DFT results

Calculations on a nitrogen-site vacancy complexed with a beryllium atom occupying a boron lattice site in h-BN (at the measured lattice, charge +1, spin 1/2, about Cs symmetry, nucleus: B with 3 N at 1.43 to 1.48 Å, 2.39 Å from the atom with the most spin, mean of 2 alike) with PBEsol on HSE06 geometries (remark: this charge is never the stable one) yield an isotropic ¹¹B hyperfine coupling constant of 10.6 MHz, a dipolar hyperfine coupling T of ¹¹B (A∥ = a_iso + 2T) of 1.75 MHz, a ¹¹B nuclear quadrupole coupling eQV_zz/h of 3.30 MHz and a site spin magnetisation (Voronoi-cell integration) of 0.012 electrons.